DFT results

Q: What does r²SCAN give for Sr:ZrO2, tetragonal P42/nmc, 3.12% cation-site substitution with 1.56% compensating and 3.12% additional uncompensated O-site vacancies (stress-free, one quasi-random Zr31SrO61 cell) (remark: not checked against measurements; the tetragonal cell has distorted in this method)?
A: The shortest edge of the pseudocubic cell is 5.114 Å, the middle edge of the pseudocubic cell is 5.124 Å and the longest edge of the pseudocubic cell is 5.208 Å.